Simulation summary

r2SCAN+rVV10 predicts that a surface Hf atom (bonded to 6 O, and to O of the adsorbate; 1.6 Å below the adsorbate-free surface's top heavy atom) beside reacted acetic acid (split into C2H3O2 (on Hf) and H (on N)) on aminated monoclinic HfO2(001) slab with 3.8 NH2 and 3.8 OH per nm², both in bridge sites (coverage = 0.95/nm2) (remark: the surface is metastable, as it has a lower form; other products may be lower) has a smallest bond length d(Hf–O) of 2.03 angstrom, a Hf-O bond length (max) of 2.25 angstrom and a surface–adsorbate Hf–O bond length of 2.27 angstrom.